First-principles data

Q: What does PBEsol give for trigonal ordered Cd2SnS0.5Te2.5 [P3m1] (cell parameters taken from Pb4Sn2STe5)?
A: The DOS near EF (about ±0.4 eV) is 0.179 states/eV per atom.